Computed values

Si0.5Ge0.5(100) p(2×2) buckled-dimer surface with 6.5 O atoms nm⁻² adsorbed on the initially clean surface, reaction O(g) → O(surface), 1.23 nm² cell by rev-vdW-DF2//r2SCAN+rVV10 (remark: r2SCAN+rVV10 missed its lab check on metals; a rebuilt layer, which a real surface needn't reach; one random arrangement of the alloy) -> mean reaction energy between zero coverage and this coverage -7.09 eV
initially bare 4H-SiC(11-20) slab + 22.4 H nm⁻², reaction 1/2 H2(g) → H(surface), 1.07 nm² cell by r2SCAN+rVV10 (remark: this method missed its lab check on metals; a rebuilt layer, which a real surface needn't reach) -> mean reaction energy between zero coverage and this coverage -0.83 eV, coverage-averaged reaction energy, 18.7 nm⁻² → this coverage 0.08 eV